Computed values

GGA-PBEsol predicts that the band of the antisymmetric C-H stretch of CH3 bonded to C (the lower in wavenumber of 2 such; 2 modes per cell) at the reacting site after the step O-H* + Hf(MeCp)2Me(OMe) → O-Hf(MeCp)2(OMe)* + CH4 on α-cristobalite SiO2(101) with 4.9 single silanols per nm² (1.6 nm² cell) (remark: not checked against measurements; the product may have lower forms; rough, from few k-points) has a sum of the two in-plane components of the infrared intensity per cell of 5.4 km/mol.
rev-vdW-DF2 gives the band of the As-H stretch of AsH2 bonded to Si (the higher in wavenumber of 2 such; one mode per cell) at the reacting site after the step AsH3(g) → AsH2* + H* (at the two atoms of one dimer (bare Si and bare Ge)) on clean, 2×1-reconstructed (001) face of silicon (in-plane cell area of 2.4 nm²) (remark: not checked against measurements; the product may have lower forms) an out-of-plane IR intensity per cell of 3.4 km/mol.